Calculated properties

a-InGaZnO (In:Ga:Zn = 5:1:6), Zn atom (with a share of the trapped electrons; neighbours O at 2.00, 2.24 and 2.26 Å; H at 1.67 Å; nearest metal Zn at 2.46 Å; 1.67 Å from the defect) at an O vacancy holding one H (charge -1; as H on metal; the missing O was bonded to 1 In and 3 Zn; nearest metals Zn at 1.6 Å, Zn at 1.8 Å, In at 2.0 Å, Zn at 2.2 Å and Zn at 3.1 Å) | r2SCAN (remark: such values missed their lab check; a learned potential made the glass; it may ionize in a larger cell; metals trap two of the electrons, and in HSE06 such forms are almost never as stable as charge +1) | ⁶⁷Zn quadrupolar coupling constant C_Q: 9.9 MHz | EFG tensor asymmetry: 0.41
InGaZnO4 with an amorphous structure, Zn atom (bonded to 4 O; 2.33 Å from the defect) at interstitial H (charge -1; as a hydroxyl; nearest metals Ga at 2.2 Å, Zn at 2.3 Å, Ga at 2.7 Å, Ga at 2.7 Å and In at 3.0 Å) | LAK on r2SCAN geometries (remark: such values missed their lab check; a learned potential made the glass; metals trap two of the electrons, and in HSE06 such forms are almost never as stable as charge +1) | ⁶⁷Zn quadrupolar coupling constant C_Q: 21.0 MHz
amorphous In-Ga-Zn oxide (In:Ga:Zn = 1:1:2), Zn atom (bonded to 4 O at 1.90 to 2.13 Å), defect-free, quenched sample 5 | HSE06 on r2SCAN geometries (remark: such values missed their lab check; a learned potential made the glass; the sign means little, as η is near 1) | ⁶⁷Zn quadrupolar coupling constant C_Q: 27.6 MHz
a-InGaZnO (In:Ga:Zn = 1:1:4), Zn atom (bonded to 5 O; to 4 O without the defect; 2.74 Å from the defect) at interstitial H (charge +1; as a hydroxyl; nearest metals Zn at 2.3 Å, Zn at 2.4 Å, Zn at 2.4 Å, Zn at 2.6 Å and Zn at 2.7 Å) | HSE06 on r2SCAN geometries (remark: such values missed their lab check; a learned potential made the glass; includes a lasting rearrangement of the glass) | ⁶⁷Zn quadrupolar coupling constant C_Q: 22.7 MHz
a-InGaZnO (In:Ga:Zn = 5:1:3), Zn atom (bonded to 4 O; 3.63 Å from the defect) at an O vacancy holding two H (charge 0; as two H on metals; the missing O was bonded to 3 In and 1 Ga; nearest metals Ga at 1.9 Å, In at 2.3 Å, In at 2.3 Å, In at 2.4 Å and In at 3.5 Å) | LAK on r2SCAN geometries (remark: such values missed their lab check; a learned potential made the glass) | ⁶⁷Zn quadrupolar coupling constant C_Q: 31.7 MHz
a-InGaZnO (In:Ga:Zn = 1:3:6), Zn atom (bonded to 4 O; 2.47 Å from the defect) at interstitial H (charge +1; as a hydroxyl; nearest metals Zn at 2.5 Å, Zn at 2.5 Å, In at 2.7 Å, Ga at 2.9 Å and Zn at 3.0 Å) | HSE06 on r2SCAN geometries (remark: such values missed their lab check; a learned potential made the glass; the structure isn't a minimum in HSE06; the sign means little, as η is near 1) | ⁶⁷Zn quadrupolar coupling constant C_Q: -26.9 MHz
a-InGaZnO (In:Ga:Zn = 1:3:2), Zn atom (bonded to 4 O; 3.46 Å from the defect) at an O vacancy holding one H (charge -1; as H on metal; the missing O was bonded to 2 Ga and 1 Zn; nearest metals Zn at 1.2 Å, Ga at 1.8 Å, Ga at 2.2 Å, Zn at 3.1 Å and Zn at 3.6 Å) | HSE06 on r2SCAN geometries (remark: such values missed their lab check; a learned potential made the glass; metals trap two of the electrons, and in HSE06 such forms are almost never as stable as charge +1; includes a lasting rearrangement of the glass) | ⁶⁷Zn quadrupolar coupling constant C_Q: -20.2 MHz
amorphous In-Ga-Zn oxide (In:Ga:Zn = 3:2:1), Zn atom (bonded to 4 O at 1.91 to 2.12 Å), defect-free, quenched sample 1 | LAK on r2SCAN geometries (remark: such values missed their lab check; a learned potential made the glass) | ⁶⁷Zn quadrupolar coupling constant C_Q: 17.3 MHz